Calculated properties

PBE predicts that alpha-Si3N4 (P31c) (-1% biaxial strain in the (0001) plane) has an out-of-plane strain ε_⊥ for the (0001) orientation of 0.564 %. PBE predicts that K2CuBiBr6 (Fm-3m) (at 1 GPa) has a frequency of the lowest Γ-point optical mode (negative values denote imaginary frequencies) of -42.57 cm-1. PBEsol gives ZnN2O6 (Pa-3) (-1.5% uniaxial deformation along [111]) a CBM effective mass of 8.82 m₀. PBE gives HfZr2TiO8 (I-4) (biaxial ε_∥ = +0.5%, (110) plane) a computed E_g (direct) of 3.438 eV. PBE+D3(BJ) gives HfSeTe (P-3m1) a density of 8.005 g/cm³, a nearest-neighbor distance averaged over all atoms of 2.748 angstrom, a lattice parameter a of 3.739 angstrom, a lattice parameter c of 13.20 angstrom and an average of the 6 shortest interatomic distances from the Hf site of 2.787 angstrom. PBEsol predicts that BaSrAl7Ge (P4mm) (remark: doubtful: it includes the strain energy of another functional's geometry) has a formation energy from the elements of -0.25 eV per atom. GFN1-xTB (tight binding) gives SiC (P63mc) (biaxial ε_∥ = +1%, (0001) plane) a reciprocal of the direction-averaged inverse hole effective mass of 0.742 m₀. Experimentally, unstrained SiC (6H, P63mc) has a hole mass of 1 m_e. r2SCAN+rVV10 gives BaPbHf2O6 (Pmm2) (remark: doubtful) a reciprocal of the direction-averaged inverse hole effective mass of 1.584 m₀.